Simulation summary

Formula  Space group  Case  Theory  Remark  Result
orthorhombic In2AuCa  Cmcm, No. 63  r²SCAN meta-GGA geometry, axes labelled b, c, a from longest to shortest  DFT (PBEsol)  -  (ρ₀λ)_a, constant mean free path 17.3 ×10⁻¹⁶ Ω m²; resistivity–mean free path product for transport along b, constant-λ approximation 23.1 ×10⁻¹⁶ Ω m²; ρ₀λ product along c (constant mean free path approximation) 19.2 ×10⁻¹⁶ Ω m²; ρλ product (constant mean free path, from the direction-averaged conductivity) 19.6 ×10⁻¹⁶ Ω m²
YCuPb  P63mc  r2SCAN structure  r2SCAN meta-GGA  -  (ρ₀λ)_a, constant mean free path 62.6 ×10⁻¹⁶ Ω m²; ρ₀λ product along c (constant mean free path approximation) 136 ×10⁻¹⁶ Ω m²; ρλ product (constant mean free path, from the direction-averaged conductivity) 76.3 ×10⁻¹⁶ Ω m²
Ni3Sn-type Rh3Mo  -  r2SCAN-relaxed structure  HSE06 hybrid DFT  -  (ρ₀λ)_a, constant mean free path 10.6 ×10⁻¹⁶ Ω m²; ρ₀λ product along c (constant mean free path approximation) 7.76 ×10⁻¹⁶ Ω m²; ρλ product (constant mean free path, from the direction-averaged conductivity) 9.45 ×10⁻¹⁶ Ω m²
tetragonal Au2Lu  I4/mmm, No. 139  r2SCAN-relaxed structure  HSE06 hybrid DFT  -  (ρ₀λ)_a, constant mean free path 16.6 ×10⁻¹⁶ Ω m²; ρ₀λ product along c (constant mean free path approximation) 15.0 ×10⁻¹⁶ Ω m²; ρλ product (constant mean free path, from the direction-averaged conductivity) 16.0 ×10⁻¹⁶ Ω m²
orthorhombic PdZrGe  Pnma, No. 62  crystal structure from r2SCAN, cell edges b, a, c in order of increasing length  LAK  its Fermi surface is small, so slight doping could change this greatly  (ρ₀λ)_a, constant mean free path 228 ×10⁻¹⁶ Ω m²; resistivity–mean free path product for transport along b, constant-λ approximation 133 ×10⁻¹⁶ Ω m²; ρ₀λ product along c (constant mean free path approximation) 238 ×10⁻¹⁶ Ω m²; ρλ product (constant mean free path, from the direction-averaged conductivity) 186 ×10⁻¹⁶ Ω m²
orthorhombic Sn2Zr  Fddd, No. 70  crystal structure from r²SCAN, cell edges a, b, c in order of increasing length  r2SCAN+SOC  -  (ρ₀λ)_a, constant mean free path 16.2 ×10⁻¹⁶ Ω m²; resistivity–mean free path product for transport along b, constant-λ approximation 19.1 ×10⁻¹⁶ Ω m²; ρ₀λ product along c (constant mean free path approximation) 19.8 ×10⁻¹⁶ Ω m²; ρλ product (constant mean free path, from the direction-averaged conductivity) 18.2 ×10⁻¹⁶ Ω m²
tetragonal Zr5Te4  I4/m, No. 87  r2SCAN-relaxed structure  r2SCAN meta-GGA  -  (ρ₀λ)_a, constant mean free path 24.8 ×10⁻¹⁶ Ω m²; ρ₀λ product along c (constant mean free path approximation) 26.9 ×10⁻¹⁶ Ω m²; ρλ product (constant mean free path, from the direction-averaged conductivity) 25.4 ×10⁻¹⁶ Ω m²
VIr3  Pm-3m  r2SCAN structure  DFT (PBEsol)  -  product of bulk resistivity and electron mean free path, ρ₀λ, for constant mean free path 10.4 ×10⁻¹⁶ Ω m²
orthorhombic RuYSi  Pnma, No. 62  crystal structure from r2SCAN, cell edges b, a, c in order of increasing length  HSE06 hybrid DFT  -  (ρ₀λ)_a, constant mean free path 32.3 ×10⁻¹⁶ Ω m²; resistivity–mean free path product for transport along b, constant-λ approximation 13.1 ×10⁻¹⁶ Ω m²; ρ₀λ product along c (constant mean free path approximation) 18.2 ×10⁻¹⁶ Ω m²; ρλ product (constant mean free path, from the direction-averaged conductivity) 18.5 ×10⁻¹⁶ Ω m²
Hf3Cu4Ge2  P-62m  r2SCAN structure  DFT (PBEsol)  -  (ρ₀λ)_a, constant mean free path 28.8 ×10⁻¹⁶ Ω m²; ρ₀λ product along c (constant mean free path approximation) 31.1 ×10⁻¹⁶ Ω m²; ρλ product (constant mean free path, from the direction-averaged conductivity) 29.5 ×10⁻¹⁶ Ω m²
C14 Laves phase Re2Zr  -  r2SCAN-relaxed structure  DFT (PBEsol)  -  (ρ₀λ)_a, constant mean free path 12.0 ×10⁻¹⁶ Ω m²; ρ₀λ product along c (constant mean free path approximation) 10.5 ×10⁻¹⁶ Ω m²; ρλ product (constant mean free path, from the direction-averaged conductivity) 11.5 ×10⁻¹⁶ Ω m²
B2 ScRh  Pm-3m  r2SCAN structure  r2SCAN+SOC  -  product of bulk resistivity and electron mean free path, ρ₀λ, for constant mean free path 17.9 ×10⁻¹⁶ Ω m²
orthorhombic Pd4SrB  Pnma, No. 62  crystal structure from r2SCAN, cell edges b, a, c in order of increasing length  r2SCAN meta-GGA  -  (ρ₀λ)_a, constant mean free path 15.6 ×10⁻¹⁶ Ω m²; resistivity–mean free path product for transport along b, constant-λ approximation 28.2 ×10⁻¹⁶ Ω m²; ρ₀λ product along c (constant mean free path approximation) 41.9 ×10⁻¹⁶ Ω m²; ρλ product (constant mean free path, from the direction-averaged conductivity) 24.3 ×10⁻¹⁶ Ω m²
Cr3Si-type RhNb3  -  r2SCAN-relaxed structure  r2SCAN meta-GGA  -  product of bulk resistivity and electron mean free path, ρ₀λ, for constant mean free path 14.8 ×10⁻¹⁶ Ω m²
monoclinic PdBa2P3  P21/c, No. 14  crystal structure from r²SCAN, cell edges a, b, c in order of increasing length  LAK  without dispersion, so weakly bound layers or chains may lie too far apart  ρλ product (constant mean free path, from the direction-averaged conductivity) 46.9 ×10⁻¹⁶ Ω m²
cubic CaLi2  Fd-3m, No. 227  r2SCAN-relaxed structure  r2SCAN meta-GGA  -  product of bulk resistivity and electron mean free path, ρ₀λ, for constant mean free path 11.1 ×10⁻¹⁶ Ω m²
NiAs-type BiNi  -  -  DFT (PBEsol)  not checked against measurements  (ρ₀λ)_a, constant mean free path 7.96 ×10⁻¹⁶ Ω m²; ρ₀λ product along c (constant mean free path approximation) 10.9 ×10⁻¹⁶ Ω m²; direction-averaged ρ₀λ product (constant mean free path approximation) 8.74 ×10⁻¹⁶ Ω m²
cubic GaSc3C  Pm-3m, No. 221  r2SCAN-relaxed structure  r2SCAN meta-GGA  its Fermi surface is small, so slight doping could change this greatly  product of bulk resistivity and electron mean free path, ρ₀λ, for constant mean free path 251 ×10⁻¹⁶ Ω m²
cubic Sn2Ir  Fm-3m, No. 225  r2SCAN-relaxed structure  DFT (PBEsol)  -  product of bulk resistivity and electron mean free path, ρ₀λ, for constant mean free path 11.6 ×10⁻¹⁶ Ω m²
tetragonal SnCa2Ge2  P4/mbm, No. 127  r2SCAN-relaxed structure  LAK  -  (ρ₀λ)_a, constant mean free path 17.6 ×10⁻¹⁶ Ω m²; ρ₀λ product along c (constant mean free path approximation) 28.3 ×10⁻¹⁶ Ω m²; ρλ product (constant mean free path, from the direction-averaged conductivity) 20.1 ×10⁻¹⁶ Ω m²
orthorhombic AuTe2I  Pmma, No. 51  r2SCAN-relaxed structure, b < c < a  DFT (PBEsol)  without dispersion, so weakly bound layers or chains may lie too far apart; its Fermi surface is small, so slight doping could change this greatly  (ρ₀λ)_a, constant mean free path 345 ×10⁻¹⁶ Ω m²; resistivity–mean free path product for transport along b, constant-λ approximation 107 ×10⁻¹⁶ Ω m²; ρ₀λ product along c (constant mean free path approximation) 189 ×10⁻¹⁶ Ω m²; ρλ product (constant mean free path, from the direction-averaged conductivity) 171 ×10⁻¹⁶ Ω m²
tetragonal Pd2SrSi2  I4/mmm, No. 139  r2SCAN-relaxed structure  r2SCAN+SOC  -  (ρ₀λ)_a, constant mean free path 10.7 ×10⁻¹⁶ Ω m²; ρ₀λ product along c (constant mean free path approximation) 12.1 ×10⁻¹⁶ Ω m²; ρλ product (constant mean free path, from the direction-averaged conductivity) 11.1 ×10⁻¹⁶ Ω m²
cubic Ru4LaP12  Im-3, No. 204  r2SCAN-relaxed structure  HSE06 hybrid DFT  -  product of bulk resistivity and electron mean free path, ρ₀λ, for constant mean free path 51.9 ×10⁻¹⁶ Ω m²
hexagonal GaAu2Mg  P63/mmc, No. 194  r2SCAN-relaxed structure  HSE06 hybrid DFT  -  (ρ₀λ)_a, constant mean free path 11.4 ×10⁻¹⁶ Ω m²; ρ₀λ product along c (constant mean free path approximation) 25.6 ×10⁻¹⁶ Ω m²; ρλ product (constant mean free path, from the direction-averaged conductivity) 14.0 ×10⁻¹⁶ Ω m²